Computed values

| compound | case | functional | remark | quadrupole coupling C_Q of ¹⁷O [MHz] |
|---|---|---|---|---|
| amorphous InGaZnO₄ with a low mass density of 5.24 g cm⁻³ | O atom (bonded to 2 In and 1 Zn; 3.46 Å from the defect) at an O vacancy (charge +2; the missing O was bonded to 2 Ga and 1 Zn; nearest metals Zn at 2.3 Å, Ga at 2.5 Å, Ga at 2.7 Å, In at 3.3 Å and Ga at 3.8 Å) | LAK on r²SCAN geometries | such values missed their lab check; a learned potential made the glass; includes a lasting rearrangement of the glass | 3.45 |